Simulation summary

compound; space group; case; functional; result; measured
Zn2Ga2Te5; Imm2; -; hybrid DFT (HSE06); theoretical bandgap energy 0.9 eV; -
LaNi4Ga; P-6m2; -; DFT (r2SCAN); "mass density 8.34 g/cm^3; signed distance to the hull of all other phases (positive above) 35 meV per atom; cohesive energy E_c 4.60 eV per atom; total density of states (TDOS) at E_F 0.56 per eV per atom"; -
K2SrNb2O7; I4/mmm; -; hybrid DFT (HSE06); cell volume per atom 14 Å^3/atom; -
MgZnO2; R-3m; -; DFT (r2SCAN); "mass density 5.31 g/cm^3; signed distance to the hull of all other phases (positive above) 50 meV per atom; cohesive energy E_c 4.47 eV per atom"; -
La2O2(SO4); I-42m; -; r2SCAN+D4; cell volume per atom 15 Å^3/atom; -
ZnGaPS; Pmn21; -; hybrid DFT (HSE06); net spin moment 0.0 μ_B/atom; -
PtGeO4; Fdd2; -; G0W0@r2SCAN; "G0W0-corrected r2SCAN minimum direct band gap 2.73 eV; E_g,dir − E_g (G0W0 on r2SCAN) 0.05 eV"; -
Hf5Al4; P63/mcm; -; DFT (r2SCAN); cell volume per atom 19 Å^3/atom; -
BaMg2Tl2; I4/mmm; element: Ba; PET-MAD, harmonic (on a structure that the potential relaxed and DFT didn't); "wavenumber of the lowest-lying q = 0 optical phonon computed with an ML potential (negative for an unstable mode) 52 cm⁻¹; highest Γ-point phonon frequency without LO-TO splitting (machine-learning potential) 211 cm⁻¹; MLIP-predicted frequency of the softest cell-doubling mode (negative for an unstable mode) 43 cm⁻¹; largest imaginary phonon frequency from a machine-learning potential (given as negative, 0 if none) 0 cm⁻¹; highest phonon frequency from a machine-learned interatomic potential 217 cm⁻¹; first moment of the normalised phonon DOS from a machine-learned potential 115 cm⁻¹"; -
Sc2Mo3GaSi3; P-1; -; PBEsol, at 300 K with vibrations; mean atomic volume at room temperature from the PBEsol functional with lattice vibrations 15.67 Å^3/atom; -
Hg4B6O13; I-43m; -; DFT (r2SCAN); "mass density 7.26 g/cm^3; signed distance to the hull of all other phases (positive above) 71 meV per atom; cohesive energy E_c 5.07 eV per atom"; -
NaAlSiO4; P21/c; -; r2SCAN+rVV10; static dielectric constant ε_0 6; NaAlSiO4 (nepheline, P63): static permittivity 6.82 (natural mineral)